{"formula": "monoclinic C2NaO2", "sg": "P2_1/c", "case": "N-for-O substitution (4-fold site), x_N = 6.25%", "xc": "PBEsol", "remark": "doubtful", "calculated width of the largest electronic gap close to EF [eV]": 1.597}
{"formula": "trigonal ordered Hf0.5Zr0.5NbN2", "sg": "P3m1", "xc": "PBEsol", "density of states N(E) averaged over approximately EF ± 0.4 eV [states/eV per atom]": 0.292}
{"formula": "AlB2-type molybdenum diboride", "case": "F-for-B substitution, 1-in-16 replacement", "xc": "PBEsol", "density of states N(E) averaged over approximately EF ± 0.4 eV [states/eV per atom]": 0.439}
{"formula": "CaMg2AsSb", "sg": "P3m1", "case": "(11-20) surface, 11.2 Å film", "xc": "CHGNet 0.3.0 (machine-learned potential)", "γ_surf [J m⁻²]": 0.36}
{"formula": "monoclinic S4Se4TaW3", "sg": "Pm", "case": "Sb-for-W substitution (site 3 of 3), 1-in-6 replacement", "xc": "HSE06+D3(BJ)", "density of states N(E) averaged over approximately EF ± 0.4 eV [states/eV per atom]": 0.275}
{"formula": "monoclinic O3SnTi", "sg": "Pm", "case": "Ag-for-Sn substitution, 1-in-6 replacement", "xc": "r2SCAN", "substitution energy [eV]": 1.91}
{"formula": "Ca2MgPAs", "sg": "Cmc21", "case": "(010) surface, 7.9 Å film", "xc": "HSE06", "calculated energy band gap [eV]": 1.62}
{"formula": "rutile germanium(IV) oxide", "sg": "P4_2/mnm", "case": "P-for-Ge substitution, 1-in-16 replacement", "xc": "r2SCAN", "lattice parameter a [Å]": 4.416, "unit-cell parameter c [Å]": 2.872, "mean distance between the dopant and its 6 nearest neighbours [Å]": 1.753, "ΔV_atom/V_atom [%]": 0.307}